formula, space group, system, functional, remark, electron affinity [eV], experiment
LiNbO3-type LiUO₃ (112̄0) surface, -, 5.4 Å thick film, HSE06 hybrid DFT, -, 2.3, -
Sb₂Te₃, -, isolated sheet, optB86b-vdW, -, 4.4, -
Sc₂CF₂, "R3̄m, No. 166", "isolated sheet, number of layers: 1", vdW-DF2, -, 4.2, -
CdS (112̄0) surface, "R3m, No. 160", 4.1 Å thick film, HSE06 hybrid DFT, -, 3.5, CdS (P63mc): electron affinity 4.5 eV
AgInSTe (010) surface, "Cc, No. 9", 8.6 Å thick film, r2SCAN meta-GGA, -, 4.2, -
SrP₂ (001) surface, "P2₁/c, No. 14", 8.9 Å thick film, DFT (PBEsol), "doubtful: the cells may differ in a second way, such as a distortion that only some of them made, so their differences needn't come from the stated change", 3.2, -
KNaTl2O2, Cm, "(010) surface, 7.1 Å film", r2SCAN meta-GGA, -, 2.1, -
MgTiO₃ (001) surface, "P1̄, No. 2", 10.1 Å thick film, sX-LDA, -, 3.3, -
AgInSeTe (112̄0) surface, "R3m, No. 160", 8.9 Å thick film, HSE06 hybrid DFT, -, 4.6, -
Ca₂CdBi₂ (010) surface, "Cmc2₁, No. 36", 17.5 Å thick film, HISS, -, 2.6, -
ordered Hf₀.₇₅Ti₀.₂₅S₀.₅Se₁.₅, "C2, No. 5", "isolated sheet, 2 layers thick", rev-vdW-DF2, "doubtful: the cells may differ in a second way, such as a distortion that only some of them made, so their differences needn't come from the stated change", 5.4, -
KLi₂Sb (010) surface, "Pmmn, No. 59", 14.0 Å thick film, HISS+SOC, -, 1.7, -
K₂PbSeTe (010) surface, "P2₁/m, No. 11", 11.3 Å thick film, HSEsol, -, 2.5, -
LiLuTe2, P-3m1, "(11-20) surface, 4.2 Å film", r2SCAN meta-GGA, -, 3.8, -
CdSnAsSb (010) surface, "Cc, No. 9", 9.0 Å thick film, r2SCAN+D3(BJ)-ATM, -, 4.3, -
NiCuF6, R-3, "(11-20) surface, 9.7 Å film", r2SCAN+rVV10, "doubtful: the run may have ended in a false, metastable or unconverged electronic or spin state", 9.0, -